SrTe2 (I4/mcm) / DFT-r2SCAN / total magnetic moment per atom: 0.0 μ_B/atom
CoAsO4 (P21/c) / DFT-PBE / total magnetic moment per atom: 0.0 μ_B/atom
MgV2O5 (Cmcm) / DFT-r2SCAN / total magnetic moment per atom: 0.0 μ_B/atom
YCo3Zn2 (P6/mmm) / DFT-r2SCAN / total magnetic moment per atom: 0.7 μ_B/atom
low cristobalite (SiO2) / r2SCAN0 / total magnetic moment per atom: 0.0 μ_B/atom
LaI2Br (P-1) / r2SCAN+rVV10 / total magnetic moment per atom: 0.0 μ_B/atom
LaEuScZrO6 (Pc) / DFT-r2SCAN (remark: the magnetic order is undecided) / total magnetic moment per atom: 0.7 μ_B/atom
Zn2TeS (Pmc21) / r2SCAN+rVV10 / total magnetic moment per atom: 0.0 μ_B/atom